{"compound": "buetschliite-type K₂Mn(SeO₃)₂", "system": "T = 300 K", "method": "r²SCAN+U", "frequency below which phonons contribute 50% of κL in 100 nm grains [cm^-1]": 76, "frequency below which phonons contribute 90% of κL in 100 nm grains [cm^-1]": 235}
{"compound": "okayamalite (Ca₂SiB₂O₇)", "system": "T = 300 K", "method": "r²SCAN", "frequency below which phonons contribute 50% of κL in 100 nm grains [cm^-1]": 124, "frequency below which phonons contribute 90% of κL in 100 nm grains [cm^-1]": 326}
{"compound": "21R-silicon carbide", "system": "T = 600 K", "method": "r²SCAN", "frequency below which phonons contribute 50% of κL in 100 nm grains [cm^-1]": 295, "frequency below which phonons contribute 90% of κL in 100 nm grains [cm^-1]": 479}
{"compound": "rutile stannic oxide", "space_group": "P4₂/mnm", "system": "T = 300 K", "method": "r²SCAN", "frequency below which phonons contribute 50% of κL in 100 nm grains [cm^-1]": 140, "frequency below which phonons contribute 90% of κL in 100 nm grains [cm^-1]": 274}